Relaxed structures from a DFT study of an Al vacancy near the interface of pseudomorphic Al0.25Ga0.75N on GaN(0001)

They can include metastable forms and reference structures, such as a clean host or a free molecule. Learned potentials proposed many of the starting structures, and made any amorphous part.

A periodic cell (Al19Ga140N160, charge +4, net moment 1 μB), relaxed in HSE06:
319
Lattice="12.7344 0 0 0 11.0283 0 0 0 25.7721" pbc="T T T"
N 6.381 1.881 0.611
N 9.567 1.85 0.673
N 0.013 1.852 0.709
N 3.195 1.853 0.665
N 1.603 4.607 0.707
N 4.783 4.614 0.702
N 7.968 4.609 0.675
N 11.16 4.609 0.718
N 0.013 7.364 0.664
N 3.195 7.372 0.706
N 6.374 7.372 0.68
N 9.565 7.371 0.72
N 1.604 10.123 0.704
N 4.786 10.131 0.709
N 7.97 10.123 0.717
N 11.151 10.12 0.709
Ga 4.785 0.946 1.342
Ga 7.977 0.941 1.343
Ga 6.388 3.693 1.345
Ga 1.601 0.928 1.363
Ga 11.156 0.926 1.366
Ga 0.01 3.684 1.381
Ga 3.172 3.67 1.38
Ga 9.572 3.682 1.361
Ga 1.592 6.453 1.363
Ga 4.791 6.481 1.383
Ga 7.968 6.46 1.363
Ga 11.165 6.453 1.367
Ga 0.01 9.194 1.358
Ga 3.187 9.212 1.377
Ga 6.378 9.204 1.374
Ga 9.569 9.206 1.383
N 1.603 0.931 3.296
N 4.788 0.938 3.276
N 7.959 0.937 3.276
N 11.148 0.931 3.299
N 0.008 3.686 3.308
N 3.191 3.686 3.3
N 6.373 3.688 3.272
N 9.555 3.687 3.291
N 1.599 6.445 3.297
N 4.783 6.445 3.303
N 7.963 6.443 3.294
N 11.152 6.446 3.301
N 0.007 9.199 3.296
N 3.192 9.203 3.304
N 6.373 9.201 3.301
N 9.556 9.204 3.31
Ga 9.556 1.849 3.949
Ga 6.374 1.852 3.948
Ga 7.965 4.606 3.949
Ga 0.007 1.847 3.956
Ga 3.192 1.845 3.954
Ga 1.596 4.609 3.958
Ga 4.784 4.605 3.952
Ga 11.148 4.607 3.954
Ga 0.007 7.364 3.957
Ga 3.186 7.365 3.958
Ga 6.377 7.364 3.961
Ga 9.558 7.362 3.954
Ga 1.596 10.12 3.954
Ga 4.783 10.126 3.951
Ga 7.964 10.126 3.951
Ga 11.152 10.12 3.956
N 0.003 1.844 5.896
N 3.189 1.844 5.892
N 6.37 1.848 5.887
N 9.551 1.845 5.89
N 1.596 4.602 5.896
N 4.78 4.601 5.89
N 7.959 4.601 5.889
N 11.143 4.601 5.894
N 0.003 7.359 5.896
N 3.187 7.36 5.896
N 6.37 7.36 5.897
N 9.552 7.359 5.894
N 1.595 10.116 5.894
N 4.779 10.12 5.891
N 7.96 10.12 5.892
N 11.145 10.116 5.896
Ga 1.594 0.925 6.539
Ga 4.779 0.927 6.54
Ga 7.96 0.927 6.54
Ga 11.143 0.925 6.538
Ga 0.001 3.682 6.539
Ga 3.187 3.682 6.539
Ga 6.37 3.683 6.542
Ga 9.551 3.682 6.538
Ga 1.594 6.44 6.541
Ga 4.778 6.439 6.539
Ga 7.962 6.438 6.54
Ga 11.144 6.439 6.538
Ga 0.002 9.197 6.54
Ga 3.187 9.199 6.539
Ga 6.37 9.2 6.539
Ga 9.552 9.198 6.538
N 1.591 0.922 8.488
N 4.776 0.923 8.489
N 7.955 0.922 8.489
N 11.139 0.922 8.487
N 3.183 3.678 8.488
N 6.365 3.677 8.492
N 9.547 3.678 8.488
N 12.732 3.679 8.489
N 1.59 6.436 8.488
N 4.774 6.434 8.488
N 7.957 6.433 8.488
N 11.14 6.436 8.486
N 3.183 9.194 8.49
N 6.366 9.194 8.488
N 9.547 9.193 8.49
N 12.732 9.193 8.487
Ga 3.182 1.84 9.121
Ga 6.366 1.839 9.128
Ga 9.548 1.84 9.122
Ga 12.731 1.839 9.12
Ga 1.59 4.598 9.12
Ga 4.773 4.598 9.125
Ga 7.957 4.597 9.125
Ga 11.138 4.598 9.121
Ga 3.182 7.353 9.12
Ga 6.365 7.354 9.118
Ga 9.549 7.353 9.121
Ga 12.731 7.354 9.119
Ga 1.588 10.112 9.12
Ga 4.775 10.113 9.124
Ga 7.956 10.113 9.124
Ga 11.141 10.112 9.121
N 3.179 1.835 11.08
N 6.362 1.833 11.092
N 9.543 1.835 11.081
N 12.727 1.834 11.078
N 1.587 4.594 11.079
N 4.769 4.594 11.087
N 7.953 4.593 11.087
N 11.133 4.595 11.079
N 3.178 7.347 11.079
N 9.544 7.347 11.08
N 12.726 7.35 11.075
N 6.362 7.35 11.075
N 1.582 10.108 11.078
N 4.773 10.11 11.085
N 7.952 10.11 11.087
N 11.138 10.108 11.08
Ga 1.584 0.916 11.701
Ga 4.768 0.918 11.71
Ga 7.955 0.918 11.713
Ga 11.135 0.916 11.705
Ga 3.174 3.673 11.702
Ga 6.361 3.674 11.703
Ga 9.546 3.672 11.706
Ga 12.726 3.674 11.692
Ga 1.582 6.432 11.702
Ga 4.771 6.435 11.704
Ga 7.952 6.433 11.705
Ga 11.137 6.431 11.707
Ga 3.174 9.187 11.69
Ga 6.362 9.183 11.704
Ga 9.547 9.185 11.695
Ga 12.727 9.184 11.704
N 3.171 9.184 13.648
N 1.608 0.929 13.671
N 4.739 0.929 13.696
N 7.978 0.93 13.701
N 11.102 0.928 13.677
N 3.169 3.638 13.674
N 9.541 3.636 13.678
N 6.357 3.667 13.676
N 12.72 3.67 13.651
N 1.549 6.445 13.672
N 4.796 6.448 13.678
N 7.92 6.444 13.678
N 11.16 6.443 13.68
N 6.359 9.144 13.679
N 12.723 9.149 13.675
N 9.543 9.179 13.655
Al 3.162 1.834 14.245
Ga 6.357 1.832 14.275
Al 9.551 1.837 14.257
Ga 12.723 1.833 14.267
Ga 1.572 4.592 14.264
Ga 4.755 4.595 14.261
Ga 7.957 4.594 14.267
Ga 11.133 4.589 14.275
Ga 3.167 7.347 14.265
Al 6.361 7.341 14.263
Ga 9.541 7.343 14.278
Al 12.722 7.346 14.259
Ga 1.579 10.101 14.267
Ga 4.763 10.088 14.258
Ga 7.954 10.089 14.264
Ga 11.133 10.1 14.272
N 3.155 1.831 16.156
N 9.552 1.838 16.174
N 12.72 1.865 16.241
N 1.539 4.571 16.236
N 4.778 4.579 16.24
N 7.923 4.573 16.248
N 6.364 7.336 16.179
N 12.718 7.342 16.167
N 3.164 7.378 16.238
N 1.607 10.083 16.24
N 4.732 10.062 16.24
N 7.982 10.066 16.247
N 11.098 10.079 16.247
N 6.354 1.861 16.329
N 11.152 4.567 16.253
N 9.534 7.368 16.259
Ga 1.571 0.908 16.815
Ga 4.703 0.881 16.756
Ga 8.004 0.882 16.765
Ga 11.136 0.906 16.821
Ga 3.151 3.663 16.8
Al 6.348 3.717 16.772
Ga 9.538 3.667 16.834
Al 12.716 3.667 16.818
Ga 1.566 6.428 16.818
Ga 4.761 6.444 16.811
Ga 7.944 6.421 16.845
Ga 11.14 6.427 16.827
Al 3.158 9.173 16.816
Ga 6.357 9.162 16.821
Al 9.549 9.166 16.827
Ga 12.722 9.169 16.821
N 6.334 3.686 18.727
N 12.71 3.665 18.726
N 3.168 9.182 18.726
N 9.538 9.163 18.74
N 1.609 0.927 18.793
N 4.709 0.909 18.795
N 7.993 0.915 18.81
N 11.096 0.921 18.798
N 3.154 3.623 18.776
N 9.515 3.629 18.837
N 1.544 6.441 18.794
N 11.162 6.44 18.803
N 4.794 6.455 18.788
N 6.359 9.134 18.807
N 12.723 9.141 18.797
Ga 6.347 1.817 18.875
N 7.908 6.397 18.855
Ga 4.733 4.595 19.316
Al 3.152 1.837 19.357
Al 9.557 1.827 19.377
Ga 12.721 1.837 19.365
Ga 7.911 4.539 19.416
Ga 1.558 4.587 19.37
Ga 11.137 4.588 19.378
Ga 3.16 7.349 19.37
Al 6.354 7.33 19.396
Ga 9.542 7.328 19.392
Al 12.722 7.343 19.386
Ga 1.579 10.096 19.375
Ga 4.755 10.07 19.358
Ga 7.958 10.07 19.368
Ga 11.131 10.086 19.379
N 3.165 1.848 21.269
N 9.582 1.833 21.285
N 12.73 1.883 21.342
N 1.53 4.576 21.346
N 4.533 4.731 21.252
N 6.366 7.346 21.306
N 12.723 7.346 21.287
N 3.159 7.393 21.347
N 4.741 10.067 21.343
N 11.167 4.576 21.352
N 9.53 7.336 21.368
N 1.617 10.096 21.352
N 7.994 10.059 21.35
N 11.104 10.072 21.355
N 7.835 4.47 21.538
Ga 1.538 0.911 21.96
Ga 11.204 0.887 21.966
Ga 9.667 3.619 22.021
Ga 3.112 3.659 21.969
Al 12.73 3.676 21.959
Ga 1.566 6.433 21.956
Ga 11.157 6.431 21.974
Ga 4.762 6.504 21.97
Ga 7.93 6.473 22.034
Al 9.584 9.127 21.965
Ga 0 9.165 21.963
Al 3.139 9.16 21.955
Ga 6.367 9.174 21.985
Ga 4.432 0.739 22.054
Ga 8.309 0.728 22.072
N 7.001 3.559 22.168
N 6.824 3.613 23.415
N 0.016 3.676 23.849
N 3.196 9.222 23.845
N 8.036 0.923 23.916
N 11.129 0.942 23.912
N 1.647 0.956 23.907
N 4.756 0.966 23.889
N 3.191 3.643 23.911
N 9.622 3.636 23.938
N 1.57 6.463 23.915
N 4.822 6.483 23.917
N 11.194 6.462 23.925
N 0.014 9.162 23.916
N 6.375 9.161 23.925
N 9.568 9.203 23.851
N 7.948 6.509 23.956
Ga 6.404 1.795 24.462
Ga 8.115 4.694 24.548
Ga 1.595 10.125 24.543
Ga 11.16 10.113 24.547
Al 9.609 1.849 24.584
Ga 0.015 1.852 24.55
Al 3.173 1.859 24.574
Ga 1.546 4.617 24.551
Ga 11.205 4.618 24.564
Ga 4.508 4.776 24.634
Al 0.011 7.371 24.551
Ga 3.151 7.414 24.55
Al 6.382 7.373 24.583
Ga 9.599 7.392 24.566
Ga 4.784 10.085 24.567
Ga 7.985 10.065 24.575

A periodic cell (Al19Ga140N160, charge +3), relaxed in HSE06:
319
Lattice="12.7344 0 0 0 11.0283 0 0 0 25.7721" pbc="T T T"
N 6.383 1.88 0.609
N 9.567 1.849 0.675
N 0.012 1.853 0.711
N 3.195 1.853 0.66
N 1.602 4.608 0.704
N 4.785 4.614 0.689
N 7.97 4.609 0.676
N 11.161 4.61 0.721
N 0.011 7.366 0.663
N 3.194 7.375 0.702
N 6.374 7.372 0.676
N 9.565 7.371 0.72
N 1.603 10.124 0.705
N 4.786 10.132 0.707
N 7.97 10.122 0.717
N 11.15 10.12 0.71
Ga 4.785 0.948 1.332
Ga 7.975 0.941 1.336
Ga 6.385 3.694 1.335
Ga 1.603 0.93 1.355
Ga 11.157 0.927 1.361
Ga 0.013 3.686 1.374
Ga 3.175 3.674 1.364
Ga 9.572 3.683 1.356
Ga 1.594 6.453 1.352
Ga 4.789 6.478 1.367
Ga 7.965 6.461 1.355
Ga 11.165 6.454 1.361
Ga 0.01 9.195 1.351
Ga 3.187 9.211 1.367
Ga 6.376 9.203 1.365
Ga 9.568 9.205 1.377
N 1.603 0.932 3.294
N 4.788 0.939 3.271
N 7.959 0.937 3.275
N 11.148 0.931 3.299
N 0.008 3.687 3.307
N 3.192 3.687 3.292
N 6.373 3.688 3.268
N 9.554 3.687 3.29
N 1.598 6.446 3.293
N 4.782 6.445 3.295
N 7.962 6.444 3.291
N 11.151 6.446 3.3
N 0.007 9.2 3.294
N 3.192 9.204 3.3
N 6.372 9.201 3.298
N 9.555 9.204 3.309
Ga 0.007 1.847 3.95
Ga 3.193 1.847 3.945
Ga 9.555 1.849 3.944
Ga 6.374 1.853 3.941
Ga 1.597 4.61 3.949
Ga 4.783 4.606 3.942
Ga 7.964 4.606 3.942
Ga 11.148 4.608 3.948
Ga 3.186 7.365 3.948
Ga 9.557 7.362 3.949
Ga 1.596 10.121 3.947
Ga 4.782 10.127 3.942
Ga 7.963 10.126 3.945
Ga 0.007 7.365 3.951
Ga 6.375 7.364 3.952
Ga 11.151 10.12 3.951
N 0.003 1.844 5.893
N 3.188 1.845 5.887
N 6.369 1.848 5.883
N 9.55 1.845 5.887
N 1.596 4.603 5.891
N 4.78 4.601 5.885
N 7.958 4.601 5.885
N 11.143 4.602 5.891
N 0.002 7.359 5.893
N 3.187 7.36 5.891
N 6.37 7.361 5.892
N 9.551 7.359 5.892
N 1.594 10.117 5.891
N 4.778 10.121 5.886
N 7.96 10.121 5.888
N 11.145 10.116 5.894
Ga 1.594 0.926 6.534
Ga 4.779 0.928 6.535
Ga 7.96 0.928 6.535
Ga 11.143 0.926 6.534
Ga 0.001 3.683 6.534
Ga 3.187 3.683 6.533
Ga 6.369 3.683 6.536
Ga 9.551 3.683 6.533
Ga 1.594 6.441 6.535
Ga 4.777 6.44 6.533
Ga 7.961 6.439 6.535
Ga 11.143 6.44 6.534
Ga 0.002 9.197 6.536
Ga 3.186 9.199 6.534
Ga 6.369 9.2 6.533
Ga 9.551 9.198 6.535
N 1.59 0.923 8.484
N 4.775 0.923 8.485
N 7.955 0.923 8.486
N 11.138 0.922 8.485
N 3.182 3.679 8.483
N 6.365 3.678 8.488
N 9.546 3.679 8.484
N 12.731 3.679 8.486
N 1.589 6.436 8.484
N 4.773 6.435 8.483
N 7.956 6.434 8.484
N 11.139 6.436 8.483
N 3.183 9.194 8.486
N 6.365 9.194 8.484
N 9.546 9.194 8.487
N 12.731 9.194 8.485
Ga 3.182 1.84 9.119
Ga 6.365 1.84 9.125
Ga 9.547 1.841 9.121
Ga 12.731 1.84 9.119
Ga 1.589 4.598 9.118
Ga 4.772 4.598 9.122
Ga 7.957 4.598 9.123
Ga 11.138 4.599 9.12
Ga 3.181 7.353 9.118
Ga 6.365 7.355 9.116
Ga 9.548 7.353 9.12
Ga 12.731 7.354 9.118
Ga 1.588 10.112 9.119
Ga 4.774 10.113 9.122
Ga 7.955 10.113 9.123
Ga 11.14 10.112 9.12
N 3.179 1.835 11.075
N 6.361 1.834 11.087
N 9.542 1.836 11.079
N 12.726 1.834 11.076
N 1.586 4.595 11.075
N 4.768 4.595 11.081
N 7.953 4.594 11.083
N 11.132 4.595 11.078
N 3.177 7.348 11.075
N 9.544 7.347 11.078
N 6.362 7.351 11.071
N 12.726 7.35 11.072
N 1.582 10.108 11.075
N 4.772 10.11 11.082
N 7.951 10.111 11.085
N 11.137 10.108 11.079
Ga 1.584 0.917 11.703
Ga 4.767 0.918 11.712
Ga 7.954 0.918 11.715
Ga 11.134 0.917 11.708
Ga 3.174 3.673 11.703
Ga 6.36 3.674 11.703
Ga 9.545 3.673 11.708
Ga 12.725 3.675 11.695
Ga 1.581 6.433 11.705
Ga 4.77 6.435 11.706
Ga 7.95 6.433 11.708
Ga 11.137 6.432 11.71
Ga 3.174 9.187 11.692
Ga 6.361 9.183 11.707
Ga 9.546 9.186 11.698
Ga 12.727 9.185 11.707
N 3.17 9.184 13.647
N 1.608 0.929 13.67
N 4.738 0.93 13.692
N 7.976 0.931 13.698
N 11.101 0.928 13.677
N 3.169 3.638 13.669
N 9.54 3.636 13.678
N 6.356 3.668 13.669
N 12.719 3.671 13.65
N 1.549 6.446 13.67
N 4.795 6.449 13.672
N 7.919 6.444 13.676
N 11.159 6.444 13.679
N 6.358 9.144 13.678
N 12.722 9.149 13.674
N 9.541 9.179 13.655
Al 3.163 1.836 14.252
Ga 6.355 1.835 14.283
Al 9.548 1.837 14.263
Ga 12.723 1.835 14.273
Ga 1.574 4.591 14.273
Ga 4.755 4.595 14.267
Ga 7.953 4.593 14.274
Ga 11.132 4.589 14.281
Ga 3.169 7.346 14.273
Al 6.359 7.34 14.269
Ga 9.539 7.343 14.285
Al 12.723 7.346 14.265
Ga 1.58 10.102 14.273
Ga 4.761 10.089 14.265
Ga 7.952 10.09 14.271
Ga 11.132 10.1 14.278
N 3.156 1.833 16.157
N 9.549 1.838 16.177
N 12.719 1.865 16.242
N 1.541 4.57 16.236
N 4.778 4.58 16.231
N 7.92 4.572 16.247
N 6.363 7.335 16.179
N 12.718 7.342 16.169
N 3.165 7.377 16.238
N 1.607 10.083 16.241
N 4.731 10.064 16.241
N 7.98 10.068 16.249
N 11.097 10.079 16.249
N 6.352 1.863 16.315
N 11.151 4.567 16.255
N 9.532 7.368 16.261
Ga 1.574 0.911 16.823
Ga 4.705 0.885 16.767
Ga 7.995 0.887 16.777
Ga 11.134 0.908 16.828
Ga 3.159 3.668 16.824
Al 6.341 3.719 16.791
Ga 9.533 3.668 16.845
Al 12.719 3.669 16.826
Ga 1.569 6.426 16.83
Ga 4.76 6.436 16.835
Ga 11.139 6.427 16.835
Al 3.158 9.171 16.824
Ga 6.354 9.159 16.829
Al 9.546 9.166 16.835
Ga 12.723 9.169 16.829
Ga 7.94 6.419 16.857
N 6.328 3.689 18.723
N 12.71 3.667 18.728
N 3.166 9.183 18.728
N 9.534 9.163 18.744
N 1.607 0.927 18.794
N 4.71 0.911 18.797
N 7.986 0.917 18.816
N 11.094 0.921 18.8
N 3.156 3.624 18.777
N 9.513 3.63 18.841
N 1.544 6.442 18.797
N 11.16 6.44 18.807
N 4.794 6.454 18.788
N 6.358 9.134 18.809
N 12.722 9.142 18.8
Ga 6.341 1.832 18.909
N 7.906 6.394 18.86
Al 3.151 1.845 19.367
Al 9.555 1.828 19.383
Ga 12.721 1.84 19.371
Ga 7.896 4.531 19.433
Ga 1.568 4.585 19.39
Ga 4.724 4.6 19.445
Ga 11.138 4.587 19.386
Ga 3.167 7.344 19.39
Al 6.345 7.325 19.406
Ga 9.536 7.324 19.401
Al 12.724 7.341 19.393
Ga 1.581 10.098 19.384
Ga 4.753 10.071 19.365
Ga 7.953 10.07 19.376
Ga 11.129 10.085 19.385
N 9.585 1.829 21.289
N 3.154 1.855 21.271
N 12.723 1.883 21.345
N 4.669 4.652 21.316
N 6.357 7.345 21.309
N 12.719 7.348 21.291
N 4.741 10.078 21.347
N 1.519 4.574 21.354
N 11.166 4.575 21.357
N 9.522 7.332 21.374
N 3.155 7.411 21.354
N 1.613 10.105 21.358
N 7.988 10.061 21.356
N 11.1 10.069 21.359
N 7.852 4.454 21.552
Ga 3.191 3.719 21.93
Ga 1.577 6.429 21.946
Ga 4.748 6.406 21.928
Ga 4.431 0.759 22.047
Ga 1.544 0.927 21.959
Ga 11.203 0.885 21.967
Ga 9.665 3.62 22.023
Al 0.002 3.68 21.96
Ga 11.156 6.43 21.975
Ga 7.909 6.458 22.029
Al 9.576 9.125 21.966
Ga 0.002 9.166 21.963
Al 3.14 9.162 21.956
Ga 6.355 9.161 21.984
Ga 8.299 0.736 22.071
N 7.036 3.52 22.187
N 6.85 3.588 23.432
N 3.195 9.229 23.849
N 8.042 0.916 23.92
N 11.13 0.94 23.916
N 1.645 0.958 23.912
N 4.759 0.971 23.888
N 3.184 3.647 23.91
N 9.629 3.636 23.945
N 0.014 3.676 23.855
N 1.568 6.466 23.915
N 4.817 6.49 23.913
N 11.193 6.462 23.928
N 0.014 9.162 23.919
N 6.373 9.163 23.928
N 9.568 9.201 23.853
N 7.945 6.507 23.957
Ga 6.41 1.804 24.451
Ga 0.017 1.853 24.547
Ga 1.556 4.615 24.535
Ga 8.114 4.694 24.544
Al 0.014 7.369 24.545
Ga 3.159 7.411 24.533
Ga 1.596 10.128 24.538
Ga 11.16 10.111 24.544
Al 9.61 1.849 24.582
Al 3.173 1.871 24.561
Ga 11.207 4.617 24.562
Ga 4.514 4.775 24.603
Al 6.371 7.37 24.57
Ga 9.595 7.388 24.559
Ga 4.783 10.093 24.559
Ga 7.983 10.063 24.569

A periodic cell (Al19Ga140N160, charge +3), relaxed in HSE06:
319
Lattice="12.7344 0 0 0 11.0283 0 0 0 25.7721" pbc="T T T"
N 6.364 1.891 0.601
N 3.18 1.857 0.662
N 9.549 1.857 0.662
N 12.732 1.856 0.706
N 1.589 4.611 0.704
N 4.79 4.612 0.656
N 7.94 4.612 0.656
N 11.14 4.611 0.704
N 3.181 7.377 0.713
N 6.365 7.383 0.677
N 9.548 7.377 0.713
N 12.732 7.37 0.664
N 1.592 10.127 0.706
N 4.773 10.135 0.715
N 7.957 10.135 0.715
N 11.137 10.127 0.706
Ga 4.777 0.957 1.326
Ga 7.952 0.957 1.326
Ga 3.187 3.696 1.335
Ga 6.364 3.702 1.341
Ga 9.542 3.696 1.335
Ga 4.778 6.456 1.342
Ga 7.95 6.456 1.342
Ga 12.732 9.2 1.35
Ga 1.591 0.936 1.353
Ga 11.138 0.936 1.353
Ga 12.732 3.693 1.362
Ga 1.582 6.454 1.351
Ga 11.147 6.454 1.351
Ga 3.176 9.211 1.371
Ga 6.364 9.208 1.367
Ga 9.553 9.211 1.371
N 1.592 0.935 3.293
N 4.78 0.942 3.27
N 7.949 0.942 3.27
N 11.136 0.935 3.293
N 3.186 3.692 3.278
N 6.364 3.69 3.277
N 9.543 3.692 3.278
N 12.731 3.69 3.299
N 1.588 6.449 3.293
N 4.775 6.445 3.284
N 7.954 6.445 3.284
N 11.141 6.449 3.293
N 3.182 9.207 3.304
N 6.364 9.205 3.3
N 9.546 9.207 3.304
N 12.732 9.204 3.293
Ga 3.185 1.855 3.935
Ga 6.364 1.856 3.939
Ga 9.544 1.855 3.935
Ga 12.732 1.852 3.943
Ga 1.592 4.61 3.938
Ga 4.773 4.609 3.938
Ga 7.955 4.609 3.938
Ga 11.137 4.61 3.938
Ga 3.182 7.364 3.941
Ga 6.364 7.364 3.942
Ga 9.547 7.364 3.94
Ga 12.732 7.366 3.945
Ga 1.587 10.124 3.945
Ga 4.774 10.131 3.94
Ga 7.955 10.131 3.94
Ga 11.142 10.124 3.945
N 3.184 1.848 5.884
N 6.365 1.849 5.885
N 9.546 1.848 5.884
N 12.732 1.847 5.89
N 1.591 4.604 5.886
N 4.774 4.604 5.885
N 7.955 4.604 5.885
N 11.138 4.604 5.886
N 3.183 7.361 5.888
N 6.365 7.362 5.889
N 9.546 7.361 5.888
N 12.732 7.361 5.891
N 1.589 10.119 5.892
N 4.773 10.123 5.887
N 7.956 10.123 5.887
N 11.14 10.119 5.892
Ga 1.59 0.929 6.529
Ga 4.773 0.93 6.532
Ga 7.956 0.93 6.532
Ga 11.139 0.929 6.529
Ga 3.182 3.685 6.529
Ga 6.364 3.685 6.532
Ga 9.547 3.685 6.529
Ga 12.732 3.686 6.528
Ga 1.59 6.441 6.529
Ga 4.773 6.441 6.53
Ga 7.956 6.441 6.53
Ga 11.139 6.441 6.529
Ga 3.182 9.2 6.53
Ga 6.364 9.201 6.528
Ga 9.547 9.2 6.53
Ga 12.732 9.199 6.532
N 1.59 0.924 8.484
N 4.774 0.923 8.486
N 7.955 0.924 8.486
N 11.139 0.924 8.484
N 3.182 3.68 8.484
N 6.364 3.679 8.489
N 9.547 3.68 8.484
N 12.732 3.68 8.485
N 1.589 6.436 8.483
N 4.773 6.435 8.484
N 7.956 6.435 8.484
N 11.139 6.436 8.483
N 3.182 9.194 8.487
N 6.364 9.195 8.484
N 9.547 9.194 8.487
N 12.732 9.194 8.485
Ga 3.181 1.841 9.117
Ga 6.364 1.84 9.123
Ga 9.548 1.841 9.117
Ga 12.732 1.841 9.117
Ga 1.59 4.599 9.117
Ga 4.772 4.599 9.12
Ga 7.957 4.599 9.12
Ga 11.139 4.599 9.117
Ga 3.18 7.353 9.117
Ga 6.364 7.355 9.113
Ga 9.549 7.353 9.117
Ga 12.732 7.354 9.116
Ga 1.588 10.113 9.117
Ga 4.774 10.113 9.119
Ga 7.955 10.113 9.119
Ga 11.141 10.113 9.117
N 3.182 1.835 11.079
N 6.365 1.833 11.09
N 9.548 1.835 11.079
N 12.732 1.835 11.08
N 1.591 4.594 11.079
N 4.772 4.593 11.085
N 7.957 4.593 11.085
N 11.139 4.594 11.079
N 3.18 7.346 11.079
N 6.365 7.35 11.072
N 9.549 7.346 11.079
N 12.732 7.349 11.076
N 1.586 10.109 11.079
N 4.775 10.109 11.085
N 7.955 10.109 11.085
N 11.143 10.108 11.079
Ga 1.589 0.917 11.707
Ga 4.769 0.917 11.711
Ga 7.96 0.918 11.711
Ga 11.14 0.917 11.706
Ga 3.178 3.673 11.705
Ga 6.365 3.674 11.701
Ga 9.551 3.673 11.705
Ga 12.732 3.674 11.698
Ga 1.587 6.431 11.709
Ga 4.774 6.434 11.705
Ga 7.955 6.434 11.705
Ga 11.143 6.431 11.709
Ga 3.178 9.185 11.694
Ga 6.365 9.182 11.704
Ga 9.552 9.185 11.693
Ga 12.732 9.184 11.707
N 1.618 0.928 13.68
N 4.743 0.928 13.698
N 7.987 0.929 13.698
N 11.112 0.928 13.68
N 3.178 3.636 13.678
N 9.552 3.636 13.678
N 6.365 3.666 13.673
N 12.732 3.67 13.659
N 1.56 6.441 13.682
N 4.803 6.445 13.678
N 7.926 6.445 13.678
N 11.17 6.441 13.682
N 6.365 9.141 13.68
N 12.732 9.147 13.679
N 3.177 9.178 13.654
N 9.552 9.178 13.653
Al 3.171 1.837 14.261
Ga 6.365 1.829 14.276
Al 9.559 1.837 14.261
Ga 12.732 1.834 14.279
Ga 1.586 4.587 14.285
Ga 4.764 4.593 14.268
Ga 7.965 4.593 14.268
Ga 11.143 4.587 14.285
Ga 3.18 7.341 14.281
Al 6.365 7.337 14.271
Ga 9.55 7.342 14.281
Al 12.732 7.343 14.269
Ga 1.588 10.099 14.277
Ga 4.768 10.086 14.264
Ga 7.962 10.086 14.264
Ga 11.141 10.099 14.277
N 3.168 1.84 16.177
N 9.562 1.84 16.176
N 4.796 4.574 16.243
N 7.934 4.573 16.242
N 6.365 7.33 16.187
N 12.732 7.338 16.176
N 4.737 10.06 16.242
N 7.992 10.061 16.242
N 6.365 1.853 16.314
N 12.732 1.865 16.254
N 1.563 4.562 16.263
N 11.167 4.563 16.262
N 3.184 7.366 16.258
N 9.547 7.366 16.257
N 1.62 10.08 16.25
N 11.11 10.08 16.25
Ga 1.585 0.908 16.832
Ga 4.717 0.879 16.766
Ga 8.013 0.879 16.765
Ga 11.145 0.908 16.832
Ga 3.186 3.67 16.849
Al 6.365 3.707 16.773
Ga 9.544 3.67 16.849
Al 12.732 3.667 16.843
Ga 1.579 6.423 16.841
Ga 11.151 6.423 16.841
Al 3.17 9.164 16.831
Ga 6.365 9.16 16.823
Al 9.559 9.164 16.831
Ga 12.732 9.167 16.835
Ga 4.777 6.422 16.851
Ga 7.953 6.422 16.851
N 6.365 3.663 18.704
N 3.181 9.163 18.739
N 9.548 9.164 18.738
N 1.627 0.927 18.806
N 4.724 0.904 18.798
N 8.006 0.904 18.798
N 11.103 0.927 18.806
N 3.219 3.639 18.848
N 9.511 3.639 18.848
N 12.732 3.671 18.751
N 1.558 6.436 18.811
N 4.816 6.41 18.843
N 7.913 6.41 18.843
N 11.172 6.436 18.811
N 6.365 9.136 18.799
N 12.732 9.139 18.806
Ga 6.365 1.805 18.891
Al 3.174 1.834 19.382
Al 9.556 1.834 19.382
Ga 12.732 1.837 19.382
Ga 1.592 4.584 19.408
Ga 4.835 4.558 19.444
Ga 7.896 4.558 19.444
Ga 11.138 4.585 19.408
Ga 3.181 7.327 19.401
Al 6.365 7.341 19.409
Ga 9.549 7.327 19.4
Al 12.732 7.337 19.402
Ga 1.593 10.088 19.391
Ga 4.763 10.064 19.372
Ga 7.967 10.065 19.372
Ga 11.137 10.088 19.391
N 3.186 1.846 21.28
N 9.544 1.847 21.28
N 12.732 1.882 21.349
N 12.732 7.33 21.298
N 6.365 7.399 21.298
N 4.737 10.063 21.346
N 7.993 10.064 21.346
N 1.615 4.554 21.376
N 11.115 4.555 21.376
N 3.206 7.337 21.367
N 9.524 7.338 21.367
N 1.629 10.081 21.361
N 11.101 10.081 21.361
N 5.097 4.531 21.504
N 7.634 4.532 21.504
Ga 1.545 0.911 21.971
Ga 11.184 0.911 21.971
Ga 3.248 3.651 22.007
Ga 9.481 3.651 22.007
Al 12.732 3.68 21.972
N 6.364 3.842 22.03
Ga 1.585 6.42 21.98
Ga 11.144 6.42 21.98
Ga 4.836 6.468 22.01
Ga 7.894 6.468 22.009
Al 3.154 9.129 21.971
Al 9.576 9.129 21.971
Ga 6.365 9.19 21.997
Ga 12.732 9.161 21.972
Ga 4.438 0.729 22.075
Ga 8.29 0.73 22.074
N 6.364 3.797 23.563
N 1.629 0.958 23.912
N 4.737 0.964 23.902
N 7.992 0.964 23.901
N 11.1 0.958 23.912
N 3.194 3.657 23.926
N 9.535 3.657 23.926
N 12.732 3.692 23.855
N 1.557 6.47 23.925
N 4.809 6.509 23.938
N 7.92 6.509 23.938
N 11.172 6.47 23.925
N 3.185 9.216 23.853
N 6.364 9.183 23.93
N 9.543 9.216 23.853
N 12.732 9.166 23.919
Ga 6.364 1.913 24.421
Ga 12.732 1.865 24.545
Ga 1.577 4.616 24.541
Ga 11.152 4.616 24.541
Ga 4.765 4.657 24.49
Ga 7.964 4.657 24.49
Ga 1.589 10.121 24.543
Ga 11.14 10.121 24.543
Al 3.159 1.874 24.569
Al 9.57 1.874 24.568
Ga 3.167 7.383 24.553
Al 6.365 7.388 24.576
Ga 9.562 7.384 24.553
Al 12.732 7.368 24.55
Ga 4.77 10.098 24.572
Ga 7.96 10.098 24.572
